Compound; Symmetry; Theory; Result; measured
In2Te2Se; R-3m; r2SCAN; "density ρ 6.13 g/cm³; formation energy with respect to competing phases 103 meV per atom; cohesive energy 2.80 eV atom⁻¹; density of states at the Fermi level 0.17 per eV per atom"; -
MoCo2Zn; Fm-3m; r2SCAN; "density ρ 9.40 g/cm³; formation energy with respect to competing phases 68 meV per atom; cohesive energy 4.08 eV atom⁻¹; density of states at the Fermi level 0.26 per eV per atom"; -
Al2CuIr; Fm-3m; r²SCAN+rVV10; "density ρ 9.73 g/cm³; formation energy with respect to competing phases 86 meV per atom; cohesive energy 5.42 eV atom⁻¹; density of states at the Fermi level 0.34 per eV per atom"; -
Ni2Mg3CaH8; C2/c; r2SCAN; "density ρ 2.76 g/cm³; formation energy with respect to competing phases 37 meV per atom; cohesive energy 2.86 eV atom⁻¹"; -
VOF3; Cmc21; r²SCAN+rVV10; "density ρ 3.43 g/cm³; cohesive energy 4.97 eV atom⁻¹"; VOF3 (phase not stated): density 2.459 g/cm³ (293 K, pycnometry)
NiFeTh2Sb2; I-42d; r²SCAN+rVV10; "density ρ 9.96 g/cm³; formation energy with respect to competing phases 191 meV per atom; cohesive energy 5.31 eV atom⁻¹"; -
WPt3Ta3Se6S8; P-3; r2SCAN; "density ρ 7.54 g/cm³; formation energy with respect to competing phases 12 meV per atom; cohesive energy 4.98 eV atom⁻¹; density of states at the Fermi level 0.39 per eV per atom"; -
ThMg26B54; P6/mmm; r2SCAN; "density ρ 3.04 g/cm³; cohesive energy 4.93 eV atom⁻¹; density of states at the Fermi level 0.217 per eV per atom"; -
TiCu2O3; C2/m; r²SCAN+U; density ρ 4.34 g/cm³; -
Ga7YLa8O24; R-3; HSE06; "density ρ 7.07 g/cm³; formation energy with respect to competing phases 57 meV per atom"; -
Ba2CBi; Cc; r2SCAN; "density ρ 5.85 g/cm³; formation energy with respect to competing phases 50 meV per atom; cohesive energy 4.25 eV atom⁻¹"; -
Ta5Ni13Pd2; I4/m; r2SCAN; "density ρ 12.53 g/cm³; formation energy with respect to competing phases 20 meV per atom; cohesive energy 5.76 eV atom⁻¹; density of states at the Fermi level 0.37 per eV per atom"; -
In6Rb3Cs3Sb4Te8; P-1; r²SCAN+rVV10; "density ρ 4.94 g/cm³; formation energy with respect to competing phases 54 meV per atom; cohesive energy 2.88 eV atom⁻¹"; -
thorium digermanide; Cmcm; r2SCAN; "density ρ 8.86 g/cm³; formation energy with respect to competing phases 22 meV per atom; cohesive energy 5.21 eV atom⁻¹; density of states at the Fermi level 0.33 per eV per atom"; density 8.64 g/cm³ (ZrSi2 type, pycnometry)
Ta2TiCO2; Amm2; r2SCAN; "density ρ 11.02 g/cm³; formation energy with respect to competing phases 358 meV per atom; cohesive energy 7.31 eV atom⁻¹; density of states at the Fermi level 0.14 per eV per atom"; -
GaSmBa2S5; Ima2; r2SCAN; "density ρ 4.79 g/cm³; formation energy with respect to competing phases 40 meV per atom"; -